rev-vdW-DF2 predicts that Zr substituting for Ti in TiSn3S5Se3 (space group Pm, monoclinic) (site fraction 1/4) has a calculated energy separation between the highest filled and lowest empty states of 0.000 eV.